Computed values

Within HSE06 hybrid DFT, a defect pair of niobium on the zirconium site and chlorine on the oxygen site in monoclinic ZrO2 (P2_1/c) (charge 0, spin 1, on the O site with 3 Zr at a mean 2.09 Å, about C1 symmetry, nucleus: O with 3 Zr at 2.14 to 2.22 Å and 1 Nb at 2.18 Å, 2.18 Å from the atom with the most spin) is found to have a principal ¹⁷O hyperfine value (smallest in size) of -0.86 MHz, a principal ¹⁷O hyperfine value (middle in size) of -3.99 MHz, a principal ¹⁷O hyperfine value (largest in size) of 4.15 MHz and a core-polarization part of the isotropic ¹⁷O hyperfine coupling of 1.70 MHz.

Within PBE0-D3(BJ)/SMD//B3LYP-D4, Hf–O bond cleavage by H3PO4 in the hafnium silicate cluster model HfF3-OSi(OH)3 in aqueous solution (3 added explicit waters, c(etchant) = 1 mol/L, via initial addition of the new group to the metal) (remark: this method missed its lab check; includes the metal's uptake of water; the metal may hold too few waters; forms with a further bridge, which can be much lower, were left out) is found to have a Gibbs energy of the fourth transition state relative to the separated reactants (Hf-O breaks, 25 °C) of -46.7 kJ/mol.

Within optB88-vdW//rev-vdW-DF2, the surface reaction N2H4* → NH2NH* + H* over Ru(10-15) in the presence of 1.8 adsorbed acac groups per nm² (1.69 nm² cell, acac: acetylacetonate) (remark: the same calculation in rev-vdW-DF2 missed its lab check on clean surfaces' barriers; the clean surface's cell may differ in width) is found to have an energy of the transition state less that on the clean surface, both relative to the gas of -0.22 eV.

Within r²SCAN + transition-state theory, interstitial H in a non-crystalline In-Ga-Zn mixed oxide (In:Ga:Zn = 5:1:3 by moles of metal) (168-atom supercell, sample 5) (remark: a learned potential made the glass; the activation energy is too high, to judge by measurements) is found to have a log10 of the defect's diffusivity in cm²/s (charge +1, at 100 °C) of -21.7, a log10 of the defect's diffusivity in cm²/s (charge +1, at 200 °C) of -17.1 and a log10 of the defect's diffusivity in cm²/s (charge +1, at 300 °C) of -14.1.

An O atom (of a hydroxyl; neighbours Zn at 1.96 Å (which has 4 O), In at 2.03 Å (4 O); H at 0.993 Å; 0.99 Å from the defect) at interstitial H (charge +1; as a hydroxyl; nearest metals Zn at 2.5 Å, Ga at 2.7 Å, In at 2.8 Å, Zn at 3.0 Å and Zn at 3.1 Å) in amorphous 1:3:6 indium-gallium-zinc oxide was studied in HSE06 on r²SCAN geometries (remark: such values missed their lab check; a learned potential made the glass), where its quadrupole coupling C_Q of ¹⁷O equals 7.14 MHz and its field-gradient asymmetry η equals 0.71.

An O atom (bonded to 2 Ga and 1 Zn; 3.11 Å from the defect) at an O vacancy (charge 0; the missing O was bonded to 2 Ga and 1 Zn; nearest metals Ga at 1.4 Å, Zn at 1.7 Å, Ga at 1.8 Å, Zn at 3.3 Å and Ga at 3.5 Å) in amorphous oxide of Ga and Zn in the atomic ratio 2:1 was studied in HSE06 on r²SCAN geometries (remark: such values missed their lab check; a learned potential made the glass), where its quadrupole coupling C_Q of ¹⁷O equals 5.16 MHz.

A hydrogen interstitial in cubic Y2O3 (N↑ − N↓ equivalent to 1 μB at q = 0 and 0 μB at q = -1, higher-lying local minimum at q = 0) was studied in DD-r²SCAN (remark: one charge is never the lowest (negative U)), where its mass-weighted displacement ΔQ between the charge states (0/-1) equals 3.09 amu^½ Å and its largest displacement of an atom between the charge states (0/-1) equals 0.17 Å.

A defect pair of a cobalt interstitial and a substitutional zinc atom in diamond cubic Si (charge 0, spin 1/2, about Cs symmetry, nucleus: Co with 1 Zn at 2.40 Å and 9 Si at 2.46 to 2.84 Å, part of the defect and with the most spin) was studied in PBEsol on HSE06 geometries (remark: not checked against measurements; the ground state is unsure; may be spin-contaminated), where its quadrupole coupling eQVzz/h of ⁵⁹Co equals 23.7 MHz.

Within rev-vdW-DF2, AlI adsorbed on Al/Rh-terminated RhAl(110) precovered with 8.9 O per nm² (1.01 nm² cell) (remark: the surface itself rearranges; may include a further rebuilding of the surface) is found to have a shortest bond from adsorbate Al to surface Al of 2.77 Å, a shortest bond from adsorbate Al to surface Rh of 3.03 Å and a Al-I bond length within the adsorbate of 2.48 Å.

Within PBE0-D3(BJ)//ωB97X-D3(BJ), the vapor-phase ligand metathesis of MoO(CH3)Cl3 with Al(CH3)3 giving MoO(CH3)2Cl2 and Al(CH3)2Cl (remark: not checked against measurements) is found to have an activation enthalpy at 298 K (from separated reactants, singlet path) of -27.3 kJ/mol.

Si substituting for W at the coincidence interface of tetragonal WSi2(110) with Ti-terminated TiN(111) (one antisite atom per 0.71 nm², matched at 4:9 surface cells, rotated by 0.2°, TiN strained by 1.2% and 0.4%) was studied in GGA-PBEsol (remark: the same calculation in r2SCAN missed its lab check; an idealized interface, with no sites tried inside the TiN; the conductor would break within itself first), where its Rice-Wang change in the work of separation per antisite atom (negative if embrittling) (antisite atom on the TiN fracture surface) equals -0.60 eV.

Within rev-vdW-DF2, an ordered monolayer of the phosphonic acid C12H27O3P (R-PO(OH)2 → RPO3H* + ½ H2, R = dodecyl) on bare WC(0001), ending in W (4.55 molecules per nm², 1 per cell) (remark: this kind of calculation missed its lab check) is found to have a monolayer thickness (from the uncoated surface's top atom to the molecules', not counting H) of 15.3 Å.

the reaction Ti(CH3)Cl3* → Ti(CH3)Cl2* + Cl* on Al-terminated γ-TiAl(110) precovered with 6.6 C2H5 per nm² (surface cell area 1.37 nm²) was studied in harmonic transition-state theory on rev-vdW-DF2 (remark: this method missed its lab check on clean surfaces' barriers; the barrier may be far too high, as the path may not begin at the reactant's lowest pose; the surface itself rearranges; the layer rearranges into a higher form than its reference, and a lower one may exist; may include a further rebuilding of the surface; the barrier may be far too high, as the top wasn't joined to the reactant; no saddle, as the path falls straight to the products; may be too fast, as any rise to the separated fragments isn't counted), where its log10 of the reaction probability per collision from the gas (300 °C, if the layer doesn't block it) equals -18.2.

A Si atom (in ClH3NSi; bonded to H, N and Cl, and to O of the surface) of the adsorbed product of the step O-SiHCl2* + NH3 → O-SiHCl(NH2)* + HCl (earlier: SiHCl3 binds at O-H and loses Cl as HCl) on α-cristobalite SiO2(101) with 4.9 single silanols per nm² (coverage 0.61 per nm²) was studied in PBEsol ΔSCF on r²SCAN+rVV10 geometries (remark: not checked against measurements; the product may have lower forms), where its core-level Si 2p3/2 binding-energy shift (relative to Si bonded to H and 3 Cl in gaseous SiHCl3) equals -1.09 eV.

An O atom (bonded to 2 In and 1 Ga; 2.93 Å from the defect) at an O vacancy with one H 2.1 Å away (charge -1; as H on metal; the missing O was bonded to 2 Ga and 1 Zn; the metals nearest to the vacant site are Ga at 1.4 Å, Ga at 1.4 Å, Zn at 1.9 Å, Ga at 3.8 Å and In at 3.8 Å) in low-density a-InGaZnO4 model with ρ = 5.24 g·cm⁻³ was studied in r2SCAN meta-GGA (remark: such values missed their lab check; a learned potential made the glass; metals trap two of the electrons, and in HSE06 such forms are almost never as stable as charge +1), where its quadrupole coupling C_Q of ¹⁷O equals 4.90 MHz and its field-gradient asymmetry η equals 0.58.

One H atom captured by the Co monovacancy in cubic CoSi (P2_13) (H with 2 Co and 1 Si neighbors) was studied in RPBE on rescaled r²SCAN geometries (remark: not checked against measurements), where its binding energy of interstitial H to the vacancy (positive if they attract, without zero-point energy) equals 0.24 eV and its binding energy of interstitial H to the vacancy (positive if they attract, with zero-point energy from r2SCAN) equals 0.26 eV.